DFT results

the gas-phase dissociation IrH2F → IrH2 + F; B2GP-PLYP-D3(BJ)//ωB97X-D3(BJ) (remark: not checked against measurements); bond dissociation energy at 0 K 3.98 eV
the coincidence interface of W(110) with Al-terminated α-Al2O3(0001), matched at 11:4 surface cells, rotated by 7.1°, Al2O3 strained by 3% and -3.4%; GGA-PBEsol (remark: not checked against measurements; an idealized interface; the partner is strained, as a thick film wouldn't be; its electronic or magnetic state is unsure); work of cleaving inside the W, leaving its interfacial layer attached 7.03 J/m²